DFT results

Ti6SnSb (space group P-6m2) (at 7.5 GPa) was studied in revTPSS, where its DOS within ~0.2 eV of E_F equals 1.143 states/eV per atom.